First-principles data

Formula; Space group; System; Functional; Result
CdZnSeTe; R3m; -3.6% biaxial strain in the (10-10) plane; PBE; "lattice constant c 20.59 Å; density 5.653 g/cm³; mean distance to the nearest neighbour 2.541 Å; shortest distance from Se to its first shell of neighbours 2.440 Å; longest distance from Se to its first shell of neighbours 2.660 Å; strain normal to the (10-10) plane 3.292 %"
BaPt5; P6/mmm, #191; biaxial ε_∥ = -1.5%, (0001) plane; MACE-MPA-0 (machine-learned potential); "energy relative to the unstrained cell 6.356 meV/atom; mean in-plane stress, positive in tension -3.514 GPa"